Fe2LaGeSi (space group #107) by r²SCAN → wavelength of the reflectance dip 460 nm, dip reflectivity R_dip 40 %